First-principles data

baddeleyite-type HfO2, tungsten–calcium defect pair (W_Hf–Ca_Hf), charge +1, spin 1/2, about C1 symmetry, nucleus: Hf with 7 O at 2.04 to 2.20 Å, 2.09 Å from the atom with the most spin
functional: PBEsol on HSE06 geometries
remark: this charge is never the stable one; the isotropic part lacks core polarization
isotropic hyperfine coupling constant of ¹⁷⁷Hf: -16.5 MHz
¹⁷⁷Hf anisotropic hyperfine parameter b (A∥ = a + 2b): -0.45 MHz